| Formula | System | Functional | Remark | Result |
|---|---|---|---|---|
| a-InGaZnO₄ cooled at a rate of 3 × 10¹² K/s | In atom (neighbours O at 2.11, 2.12, 2.18 and 2.47 Å; H at 1.76 Å; nearest metal Zn at 3.30 Å; 1.76 Å from the defect) at an O vacancy holding two H (charge 0; as two H on metals; the missing O was bonded to 1 In, 1 Ga and 2 Zn; nearest metals Ga at 1.9 Å, Zn at 2.2 Å, In at 2.4 Å, Zn at 2.5 Å and Ga at 3.5 Å) | HSE06 ΔSCF on r²SCAN geometries | not checked against measurements; a learned potential made the glass | In 3d XPS binding energy shift vs. the mean over In atoms in the defect-free film -0.05 eV |
| N at the Σ5 (210)[001] symmetric tilt grain boundary in fcc Cu | interstitial, 7.0 solute atoms per nm² | PBEsol + Landauer transport | the same calculation in r2SCAN missed its lab check on pure metals' clean boundaries | excess specific resistance relative to the clean boundary 1.17 fΩ m²; AR 1.31 fΩ m²; 1 − T̄ (T̄ = mean electron transmission probability) 60.2 %; Landauer conductance per unit area 0.4615 ×10¹⁵ S/m² |
| gallium zinc oxide (amorphous, 1 Ga per 1 Zn) | O atom (bonded to 3 Ga; 3.50 Å from the defect) at interstitial H (charge -1; as a hydroxyl; nearest metals Zn at 2.5 Å, Ga at 2.6 Å, Zn at 2.6 Å, Zn at 2.6 Å and Zn at 2.6 Å) | LAK on r²SCAN geometries | such values missed their lab check; a learned potential made the glass; it may ionize in a larger cell; metals trap two of the electrons, and in HSE06 such forms are almost never as stable as charge +1; includes a lasting rearrangement of the glass | ¹⁷O quadrupole coupling constant (C_Q) 5.39 MHz |
| otherwise H-terminated Si(001)-2×1 | cell's unreacted Si-H bonds (14, held in place) around the step GeH3* → GeH* + H2(g) (at the two atoms of one dimer (Ge-GeH3 and Ge-H)), 2.4 nm² cell | PBEsol Born charges | not checked against measurements; the product may have lower forms; rough, from few k-points | combined infrared band strength of their stretches following the step, for polarisation normal to the surface 167 km/mol |
| CH adsorbed on Rh(111) with an N precoverage of 4.0 nm⁻² | 1.01 nm² cell | rev-vdW-DF2 | - | closest C(ads)–Rh(surf) contact 1.97 angstrom; d(C–H) in the adsorbate 1.10 angstrom |
| interstitial H in amorphous In-Ga-Zn-O with an In:Ga:Zn atomic ratio of 2:3:1 | 174-atom sample no. 8 | DD-PBE0 + transition-state theory with r²SCAN prefactors | a learned potential made the glass; the activation energy is too high, to judge by measurements; the highest saddle's energy is only estimated | Ea(D) of the defect (q = +1, 100–400 °C) 1.31 eV; lg(D0 / cm² s⁻¹), charge state +1, Arrhenius fit over 100–400 °C -1.4 |
| O at the asymmetric 35.4° grain boundary (1 -4 1)/(-11 -4 5) (Σ27) in bcc Mo | lowest arrangement found, 3.17 solute atoms per nm² | r²SCAN + Landauer transport | this method missed its lab check on pure metals' clean boundaries; the solute changed the boundary's structure | excess specific resistance relative to the clean boundary 0.126 fΩ m²; AR 1.07 fΩ m²; average probability that an electron coming from the (1 4̄ 1) grain is reflected 57.0 %; average probability that an electron coming from the (1̄1 4̄ 5) grain is reflected 56.3 %; Landauer conductance per unit area 0.5289 ×10¹⁵ S/m² |
| bare Ru(0001) | reaction Ru(EtCp)2 → C14H17Ru* + H* (by C-H scission; Ru(EtCp)2 = bis(ethylcyclopentadienyl)ruthenium) at a full inhibitor layer of iodoethane (bound by EtI → C2H4* + I* + ½ H2; 2.5 per nm²), 1.57 nm² cell | optB88-vdW//r²SCAN+rVV10 | not checked against measurements; the inhibitors move aside, over an unknown barrier | apparent activation energy relative to the separated reactants 0.50 eV; activation energy from the adsorbed state 1.55 eV; ETS(inhibited) − ETS(uninhibited), each at its best site 2.17 eV; reaction energy from the separated reactants to the adsorbed products 0.00 eV |
| dried amorphous SiO2, with strained, exposed Si and 1.4 free OH per nm² | surface O atom (bonded to Si, and to Hf of the adsorbate; 0.9 Å below the adsorbate-free surface's top heavy atom; one of 3 alike) beside reacted Hf(NEtMe)4 (split into C6H16HfN2 (on O and Si) and 2 × C3H8N (on Si)), coverage 0.69 per nm² | r²SCAN on r²SCAN+rVV10 geometries | one small patch, and a learned potential made the glass; the surface is metastable, as it has a lower form; other products may be lower | initial-state Bader charge of O (no core hole) -1.47 e; Bader charge of O with the core hole (hole charge included) -0.84 e; highest minus lowest initial-state O 1s core-level shift (CLS) among like atoms 0.25 eV |
| wurtzite Al0.75Sc0.25N with Mg on 4.17% of the cation sites and O on 4.17% of the anion sites | stress-free, one quasi-random Al34Sc12Mg2N46O2 cell | HSE06 hybrid DFT | - | longitudinal acoustic velocity along c (open circuit) 9.25 km/s |
| dissociation of adsorbed Al(CH₃CH(CH₂)CH₃)F into adsorbed AlF and CH₃CH(CH₂)CH₃ on Al-terminated Al₃Ta(110) | - | harmonic transition-state theory on RPBE//rev-vdW-DF2 | the saddle has no imaginary mode on a rigid slab | log10 of the forward rate coefficient in s⁻¹ at 200 °C 5.3; log10 of the forward rate coefficient in s⁻¹ at 300 °C 6.7; log10 of the forward rate coefficient in s⁻¹ at 400 °C 7.7; log10 of the backward rate constant in site⁻¹ s⁻¹ at 300 °C and unit coverages 10.8 |
| SiH2(NMe2)2 adsorbed on bare monoclinic HfO2(-111) | coverage 0.76 per nm², intact | r²SCAN+rVV10 | not checked against measurements | adsorption energy, defined as E(adsorbate/surface) − E(surface) − E(free adsorbate) -2.37 eV |